cleavage of the Si-N bond in Si(NH2)2(OH)-NH2 (a Si3N4 model cluster) by aqueous F⁻, microsolvated by 3 extra waters, 1 mol/L etchant, associative route by DLPNO-CCSD(T)/CBS//B3LYP-D4 plus ωB97M-V/SMD solvation (remark: this method missed its lab check) → Gibbs free energy change from the separated reactants to the fourth intermediate (an adduct) at 25 °C 32.5 kJ mol⁻¹, G_rel of the 5th intermediate (adduct, T = 25 °C, referenced to separated reactants) 33.5 kJ mol⁻¹
Si-N bond cleavage in SiF3-N(SiH3)2 (silicon nitride cluster model) by CH3COOH in water, microsolvated by 3 extra waters, 1 mol/L etchant, associative route by r²SCAN-D4/SMD//B3LYP-D4 (remark: this method missed its lab check) → Gibbs free energy change from the separated reactants to the fourth intermediate (an adduct) at 25 °C 0.8 kJ mol⁻¹, G_rel(TS5), separated-reactant reference, Si–N cleavage and H transfer, 25 °C 9.6 kJ mol⁻¹, ΔG of the product complex vs. separated reactants (25 °C) -4.5 kJ mol⁻¹